Calculated properties

With GGA-PBEsol, we obtain for an α-In2Se3-type monolayer of Al2S2Se (S-Al-S-Al-Se from the bottom) (the polar form is the one with its fourfold metal below, in the reversed form with its fourfold metal above, on the polar form's lattice) (remark: not checked against measurements) an E_VBM − E_vac (top side) of -5.194 eV and an E_CBM w.r.t. the vacuum above the top surface of -2.899 eV.
Calculations on the Ge–Ti complex (Ge_Al–Ti_Al) in wurtzite AlN in P63mc (charge -1, spin 1/2, about Cs symmetry, nucleus: Ge with 3 N at 1.96 to 1.98 Å and 1 Ti at 2.62 Å, part of the defect, 2.62 Å from the atom with the most spin) with PBEsol on HSE06 geometries yield a germanium-73 quadrupole coupling constant (QCC) of 53.6 MHz and a spin density integrated over the atom's Voronoi cell of 0.059 electrons.
Calculations on the third transition state in the aqueous cleavage of the Si-N bond of Si(CH2SiH3)(OH)2-NHSiH3 (a cluster model of SiCN) by HO2⁻ (keeping its O-O bond) (3 further explicit waters, etchant at 1 mol/L, associative path; at this point: Si-N breaks and H transfer) with B3LYP-D4/C-PCM yield a Si-N bond distance (bond to the leaving group) of 2.127 Å and an imaginary frequency magnitude of 562 cm-1.
Calculations on the reaction Ni(tmeda)(C2H5)Cl* → Ni(tmeda)Cl* + C2H5* on Al-terminated Ni2Al3(10-11) (tmeda: tetramethylethylenediamine) with optB88-vdW//rev-vdW-DF2 (remark: this method puts whole depositions too far uphill; a bond is so stretched that an adsorbate may be little more than its pieces; a pose with a barely broken bond is lower) yield a reaction energy for separately adsorbed reactants and products of -1.70 eV.
Calculations on an Y-on-La substitution in hexagonal La2O3 (charge +1, spin 1/2, about C1 symmetry, nucleus: Y with 7 O at 2.19 to 2.92 Å, part of the defect, 2.92 Å from the atom with the most spin) with PBEsol on HSE06 geometries (remark: the isotropic part lacks core polarization) yield a ⁸⁹Y isotropic hyperfine coupling constant of 3.81 MHz and an Y-89 axial HFCC b (A∥ = a_iso + 2b) of -0.51 MHz.
With CCSD(T)//ωB97X-D3(BJ), we obtain for the gas-phase dissociation CoCl2(SMe2) → CoCl(SMe2) + Cl (remark: not checked against measurements) a bond dissociation energy at 0 K of 3.63 eV.
Calculations on Ag in Fm-3m (tensile axis ∥ [111], all other σij = 0) with r²SCAN (remark: past the first instability in r2SCAN) yield an ε_trans (⊥ load, ⊥ [1-10]) at ε_axial = +10% of -2.1 %, an ε_trans (⊥ load, ⊥ [1-10]) at ε_axial = +12.5% of -2.5 %, an ε_trans (⊥ load, ⊥ [1-10]) at ε_axial = +15% of -2.8 %, an ε_trans (⊥ load, ⊥ [1-10]) at ε_axial = +17.5% of -3.0 %, an ε_trans (⊥ load, ⊥ [1-10]) at ε_axial = +20% of -3.2 % and an ε_trans (⊥ load, ⊥ [1-10]) at ε_axial = +21.3% of -3.3 %.
With HSE, we obtain for a Mn-on-In substitution in ordered In0.75Al0.25As in P-43m (atomically ordered alloy, each species in equilibrium with its pure elemental phase) (remark: a hybrid suits this metal reservoir poorly; not checked against measurements) a formation energy ΔEf with the Fermi level at the center of the bandgap of -0.08 eV, a favoured charge state with the Fermi energy at the middle of the band gap of -1 e and an E_form at the VBM (q = -1) of 0.43 eV.
Calculations on gaseous Mn(iPr-amd)2 (name: bis(N,N'-diisopropylacetamidinato)manganese) with r2SCAN-D4//ωB97X-D3(BJ) (remark: not checked against measurements; the ion is at best metastable) yield an adiabatic EA of -0.47 eV and a vertical electron detachment energy of the anion of 0.73 eV.
Calculations on HI adsorbed on the (111) surface of Ir precovered with 2.5 Me-amd per nm² (1.61 nm² cell, Me-amd: N,N'-dimethylacetamidinate) with RPBE//rev-vdW-DF2 (remark: the same calculation in rev-vdW-DF2 missed its lab check on clean surfaces) yield a binding energy to the surface (negative if bound) of 0.01 eV.
Calculations on the gas-phase protolysis TaCp(CO)4 + HCl → TaCl(CO)4 + CpH with ωB97M-V//ωB97X-D3(BJ) (remark: this method missed its lab check on activation energies) yield an enthalpy of the singlet transition state relative to the separated reactants at 298 K of 153.5 kJ mol⁻¹.
With RPBE, we obtain for the isolated Cu adatom on Zn(0001) at an A step (square microfacet) (remark: the same calculation in r2SCAN+rVV10 missed its lab check on metal adatoms; the adatom is metastable, as it's lower once it enters or rearranges the surface) an adsorption energy at the step foot, relative to the free atom (negative = bound) of -2.656 eV.